Calculated properties

Crystal  Space group  Functional  Formation energy per atom [eV/atom]  measured
calcium selenate (CaSeO4)  I41/a  r²SCAN  -1.84  CaSeO4 (phase not stated): formation enthalpy = -265.25 kcal/mol (298 K)
V5Zn  Cmmm  HSE  -0.02  -
Cd6HfO8  Fm-3m  r²SCAN  -1.70  -
CaAuSi2  P63/mmc  r²SCAN  -0.28  -